First-principles data

Within r2SCAN+rVV10, RbLiNpCl6 (P-31c) is found to have a mean Rb on-site force constant of 30 N/m, a mean Li on-site force constant of 23 N/m, a mean Np on-site force constant of 269 N/m and a mean Cl on-site force constant of 63 N/m.
T2-MgAl₂C₂ (P3̄m1) was studied in r2SCAN, where its mean Mg on-site force constant equals 98 N/m, its mean Al on-site force constant equals 286 N/m and its mean C on-site force constant equals 247 N/m.
Cs2RbPaSe4 (P2/m) was studied in r2SCAN+rVV10, where its mean Cs on-site force constant equals 28 N/m, its mean Rb on-site force constant equals 46 N/m, its mean Pa on-site force constant equals 214 N/m and its mean Se on-site force constant equals 76 N/m.
Within r2SCAN+U, Na₂NiO₂ (Cmc2₁) is found to have a mean Na on-site force constant of 68 N/m, a mean Ni on-site force constant of 349 N/m and a mean O on-site force constant of 199 N/m.